At the r²SCAN+rVV10 with HSE06 band edges level, a Gd atom occupying an In lattice site (Gd_In) in AsInS3 [Cmc21, No. 36] shows a FWHM at 300 K of the luminescence from hole capture by a centre of charge -2 of 0.42 eV.
At the r²SCAN with HSE06 band edges level, a Li atom occupying a Hg lattice site (Li_Hg) in ordered Mg0.5Hg0.5O [R-3m, No. 166] (remark: further charges may be stable) shows a luminescence band width at 300 K for capture of an electron by the defect with charge 0 of 0.48 eV.